Formula & Case & Method & Remark & Result \\
\hline
baddeleyite-type HfO$_{2}$ & In substituting for Hf next to F substituting for O, charge -1, spin 1/2, on the O site with 3 Hf at a mean 2.08 Å, about C1 symmetry, nucleus: In with 6 O at 2.16 to 2.41 Å and 1 F at 2.28 Å, part of the defect and with the most spin & r²SCAN on HSE06 geometries & this charge is never the stable one; the isotropic part lacks core polarization & isotropic hyperfine coupling constant a$_{iso}$ for ¹¹⁵In 12319 MHz; axial hyperfine parameter b for indium-115 (with A∥ = a + 2b) 11.0 MHz \\
N-on-O substitutional center near the interface of SiO$_{2}$ with the polar basal planes of 4H-SiC & 0.9 Å into the amorphous SiO2 from interface 1, the Si face, (0001), of 4H-SiC against SiO2, at a site bonded to 2 Si & HSE06 & one site in one model; its rebonding leaves an atom further out short of a bond; not converged with the cell's size; this method missed its lab check & defect effective U parameter centered on charge state +1 0.27 eV \\